According to Boltzmann equation in PET-MAD, on a structure that the potential relaxed and DFT didn't, Ge2 K2 Li1 Rb1 Si2 (Pnma) (temperature: 300) has a mean lattice thermal conductivity at 300 K by the Boltzmann equation in a learned potential of 0.57 W/(m K), a lattice thermal conductivity in its best direction at 300 K by the Boltzmann equation in a learned potential of 0.69 W/(m K), a lattice thermal conductivity in its worst direction at 300 K by the Boltzmann equation in a learned potential of 0.41 W/(m K), a ratio of the best direction's lattice thermal conductivity to the worst's at 300 K by the Boltzmann equation in a learned potential of 1.69, a mean lattice thermal conductivity with one isotope of each element at 300 K by the Boltzmann equation in a learned potential of 0.58 W/(m K) and a mean width of the phonons, as a share of their frequency, at 300 K by the Boltzmann equation in a learned potential of 4.33 %.